Simulation summary

When ordered Bi₂S₀.₅TeSe₁.₅ [Cm] is calculated with rev-vdW-DF2, the mixing enthalpy with respect to Cm Bi₄STe₅ and Cm Bi₄SSe₅ is 9.731 meV per atom.